First-principles data

| compound | space group | case | functional | remark | substitution energy [eV] |
|---|---|---|---|---|---|
| BiMg<sub>2</sub>Li<sub>2</sub>As | P-4m2 | substitutional In on the Mg site (In<sub>Mg</sub>), 1 in 8 | r²SCAN | - | 1.55 |
| AlTaTiC | P-6m2 | substitutional Mn on the Ti site (Mn<sub>Ti</sub>), 1 in 8 | PET-OMat-S (machine-learned potential) | - | 1.52 |
| AlZrSc<sub>2</sub>C | P4/mmm | substitutional B on the C site (B<sub>C</sub>), 1 in 6 | HSE06 | - | 1.27 |
| SnPt<sub>4</sub>Sc<sub>5</sub> | P4/mmm | substitutional Ti on the Sc site (Ti<sub>Sc</sub>) (site 3 of 3), 1 in 20 | PET-OMAD-S (machine-learned potential) | - | 1.01 |
| In<sub>2</sub>Zn<sub>3</sub>Ge<sub>3</sub>N<sub>8</sub> | Pm | substitutional As on the N site (As<sub>N</sub>) (site 2 of 8), 1 in 16 | PBEsol | - | 1.64 |
| In<sub>2</sub>ScYN<sub>4</sub> | P2<sub>1</sub>/m | substitutional Sr on the Y site (Sr<sub>Y</sub>), 1 in 4 | r²SCAN | - | 3.80 |
| Hf<sub>2</sub>BaO<sub>5</sub> | C2/m | substitutional S on the O site (S<sub>O</sub>) (site 5 of 8), 1 in 30 | WC | doubtful: it includes the strain energy of another functional's geometry | 3.14 |
| Ba<sub>2</sub>Pd<sub>4</sub>SbBi<sub>3</sub> | C222 | substitutional Pb on the Bi site (Pb<sub>Bi</sub>) (4-fold site), 1 in 9 | r²SCAN | - | 0.10 |
| MoWTaP<sub>3</sub> | R3 | substitutional vanadium on the Ta site, 1 in 4 | PBEsol | - | 0.03 |
| Ni<sub>4</sub>La<sub>2</sub>GeP<sub>3</sub> | Cmm2 | substitutional Sb on the P site (Sb<sub>P</sub>) (site 3 of 3), 1 in 9 | GAM | doubtful: it includes the strain energy of another functional's geometry | 0.63 |
| GaRu<sub>4</sub>Zr<sub>3</sub> | R-3m | substitutional Sn on the Ga site (Sn<sub>Ga</sub>), 1 in 4 | rev-vdW-DF2 | doubtful: it includes the strain energy of another functional's geometry | 0.49 |
| cesium hexabromouranate(IV) | Fm-3m | substitutional Ta on the U site (Ta<sub>U</sub>), 1 in 4 | GAM | doubtful: it includes the strain energy of another functional's geometry | 3.89 |
| Au<sub>5</sub>Ta | Amm2 | substitutional Mo on the Ta site (Mo<sub>Ta</sub>), 1 in 6 | HSE06 | - | 1.02 |
| Ga3AlTeSe3 | P3m1 | Br substituting for Te (next to 3 Al), 1 in 6 | r2SCAN+D3(BJ) | - | 0.48 |
| InPd<sub>6</sub>Sb | P-6m2 | substitutional Ga on the In site (Ga<sub>In</sub>), 1 in 6 | PBEsol | - | 0.03 |
| ordered Mg<sub>0.625</sub>Zn<sub>0.375</sub> | P6<sub>3</sub>/mcm | substitutional Al on the Zn site (Al<sub>Zn</sub>), 1 in 12 | SevenNet-l3i5 (machine-learned potential) | - | 0.23 |
| Ta<sub>2</sub>ZnN<sub>4</sub> | I4<sub>1</sub>/amd | substitutional Ga on the Zn site (Ga<sub>Zn</sub>), 1 in 4 | r²SCAN | - | -0.45 |
| tetradymite-type Bi<sub>2</sub>Se<sub>2</sub>Te | - | substitutional O on the Se site (O<sub>Se</sub>), 1 in 14 | HSE06+D3(BJ) | - | -0.39 |
| Zn<sub>2</sub>HgMgSe<sub>4</sub> | I-42m | substitutional Ag on the Zn site (Ag<sub>Zn</sub>), 1 in 8 | MACE-MPA-0 (machine-learned potential) | - | 1.39 |
| TaLaBa<sub>2</sub>O<sub>6</sub> | R-3 | substitutional Au on the Ta site (Au<sub>Ta</sub>), 1 in 4 | SevenNet-l3i5 (machine-learned potential) | - | 10.81 |
| VBa<sub>2</sub>N<sub>3</sub> | Cmcm | substitutional P on the N site (P<sub>N</sub>) (6-fold site), 1 in 18 | HSE06 | doubtful: it includes the strain energy of another functional's geometry | 0.68 |
| SnSi<sub>5</sub>C<sub>4</sub>Ge<sub>2</sub> | Pmm2 | substitutional B on the C site (B<sub>C</sub>) (site 1 of 4), 1 in 16 | r2SCAN+D3(BJ)-ATM | doubtful: it includes the strain energy of another functional's geometry | -0.53 |
| InAl5As6 | C2 | Cd substituting for In, 1 in 4 | HSE06 | doubtful: it includes the strain energy of another functional's geometry | 1.45 |
| Al<sub>2</sub>CdTe<sub>4</sub> | P-42m | substitutional Mg on the Al site (Mg<sub>Al</sub>), 1 in 8 | r²SCAN | - | 0.03 |
| Tl<sub>13</sub>Na<sub>3</sub>K<sub>8</sub> | R-3m | substitutional Ba on the K site (Ba<sub>K</sub>) (12-fold site), 1 in 8 | rMS-RPBEl | doubtful: it includes the strain energy of another functional's geometry | -0.64 |
| Sr4PbS5 | I4/mmm | O substituting for S (next to 6 Sr), 1 in 25 | SevenNet-l3i5 (machine-learned potential) | - | -0.28 |
| AlPd<sub>9</sub>Ti<sub>2</sub> | P4/mmm | substitutional Pb on the Al site (Pb<sub>Al</sub>), 1 in 4 | mBEEF | doubtful: it includes the strain energy of another functional's geometry | 1.81 |
| LiK<sub>2</sub>Sb | Cmcm | substitutional Na on the Li site (Na<sub>Li</sub>), 1 in 8 | HSE06 | - | 0.46 |
| ordered ZrBr<sub>0.5</sub>Cl<sub>2.5</sub> | Amm2 | substitutional S on the Br site (S<sub>Br</sub>), 1 in 4 | rev-vdW-DF2 | doubtful | -0.19 |
| indium nitride | - | substitutional Cl on the N site (Cl<sub>N</sub>), 1 in 18 | r²SCAN | doubtful | 0.72 |
| hafnium triselenide | P2<sub>1</sub>/m | substitutional Ru on the Se site (Ru<sub>Se</sub>) (site 3 of 3), 1 in 24 | r2SCAN+rVV10 | doubtful | 4.17 |
| ordered Sr<sub>0.5</sub>Ca<sub>1.5</sub>Zn | P4mm | substitutional Au on the Zn site (Au<sub>Zn</sub>) (next to 4 Ca and 4 Sr), 1 in 8 | PET-OMat-S (machine-learned potential) | - | -1.18 |